According to r2SCAN meta-GGA, hexagonal CoKCl3 (10-10) (space group #194) (17.7 Å slab) (remark: doubtful: the reference from which the result counts may be unsound) has a surface energy of 0.0 J/m².